compound  space group  case  measured  method  remark  E<sub>vac</sub> − E<sub>F</sub> [eV]
ZrVTe4  -  sheet  -  r²SCAN  -  5.2
Fe2Pt2Ni5  C2/m  (001) surface, 18.7 Å film  -  r²SCAN  -  5.1
NiPPd  -  slab model of the (100) surface, thickness: approx. 14 Å, indexing: ordered cell, substitution: Pt for outermost Ni  -  HSE06  -  5.3
C<sub>4</sub>MoTaZr<sub>2</sub> (11-20) surface  R3m, no. 160  t<sub>film</sub> = 6.4 Å  -  r2SCAN+SOC  -  3.5
TiCoP  Pnma  (001) surface, 13.5 Å film  -  PBEsol  -  3.8
SbSc<sub>2</sub>Se (100) surface  Pnma, no. 62  t<sub>film</sub> = 10.2 Å  -  r²SCAN  -  4.2
MgTi4N5  Immm  (010) surface, 6.3 Å film  -  EV93  -  2.2
Ti2Co2Pd  P4/mbm  (101) surface, 6.6 Å film  -  HSE06  -  3.7
As<sub>2</sub>Zr<sub>3</sub>  -  slab model of the (001) surface, ~10 Å thick, outermost Zr replaced by Hf  -  HSEsol  -  4.1
SrB<sub>6</sub> (strontium hexaboride)  Pm-3m, no. 221  (110)-oriented surface, t<sub>film</sub> = 14.8 Å  SrB6 (Pm-3m): work function 2.67 eV (Richardson constant 0.14 A/cm2K2)  TPSS  -  4.7
SnV<sub>7</sub> (100) surface  I4/mmm, no. 139  t<sub>film</sub> = 8.5 Å  -  LDA  -  4.9
V4Mo  -  (0001) film, about 9 Å thick ({111} on the underlying cubic axes), with Nb for the outermost V  -  HSEsol  -  3.2
CoLaZn (10-10) surface  P-62m, no. 189  t<sub>film</sub> = 12.1 Å  -  r2SCAN+rVV10  -  2.9
FeRh<sub>3</sub>Sc<sub>4</sub> (100) surface  I4/mmm, no. 139  t<sub>film</sub> = 8.9 Å  -  r²SCAN  doubtful  4.0
NbPdZn<sub>2</sub>  -  slab model of the (110) surface, thickness: approx. 8 Å, indexing: ordered cell, substitution: Ti for outermost Nb  -  PBEsol  -  4.3
C<sub>4</sub>MoSi<sub>2</sub>Ta (11-20) surface  P3m1, no. 156  t<sub>film</sub> = 6.3 Å  -  r2SCAN+SOC  -  4.5
NiTe (nickel(II) telluride)  R3m, no. 160  (11-20)-oriented surface, t<sub>film</sub> = 10.3 Å  -  r2SCAN+rVV10+SOC  -  4.8
Cu<sub>2</sub>InPt<sub>3</sub> (010) surface  Cmmm, no. 65  t<sub>film</sub> = 18.1 Å  -  BEEF-vdW  -  4.9
Ir3Zn  P-6m2  (11-20) surface, 8.2 Å film  -  r²SCAN  -  4.8
MnZr<sub>4</sub> (101) surface  I4/m, no. 87  t<sub>film</sub> = 8.9 Å  -  r²SCAN  -  3.1
L12 Pt3Sn  Pm-3m  (311) surface, 6.0 Å film  -  PBEsol  -  5.0
GeSc<sub>2</sub> (001) surface  P4/nmm, no. 129  t<sub>film</sub> = 7.4 Å  -  HSE03  -  3.2
PSe<sub>3</sub>Sn<sub>4</sub> (100) surface  I4/mmm, no. 139  t<sub>film</sub> = 8.7 Å  -  r²SCAN  -  4.2
Cu2O  P43212  (101) surface, 3.5 Å film  Cu2O (Pn-3m): work function 5.15 eV (photoemission)  BEEF-vdW  -  5.1
Ag<sub>3</sub>Al (001) surface  C2/c, no. 15  t<sub>film</sub> = 4.7 Å  -  LDA  -  4.8
Pd<sub>2</sub>SbSr (100) surface  Pnma, no. 62  t<sub>film</sub> = 7.8 Å  -  r²SCAN  -  4.2
AlMgPt<sub>2</sub> (100) surface  I4/mmm, no. 139  t<sub>film</sub> = 8.2 Å  -  HSE06  -  4.5
WNiSi  -  (001) film, about 10 Å thick (on the ordered crystal's own axes)  -  r²SCAN  -  4.6
Fe10Si  C2/m  (100) surface, 14.9 Å film  -  PBEsol  -  4.1
Pd3In  P63/mmc  (10-10) surface, 9.8 Å film  -  rVV10  -  4.9
LaRhPdSi2  I-4m2  (100) surface, 4.1 Å film  -  r²SCAN  -  3.9
Au<sub>3</sub>InSc<sub>2</sub> (10-10) surface  P-3m1, no. 164  t<sub>film</sub> = 4.1 Å  -  HSE06  -  3.7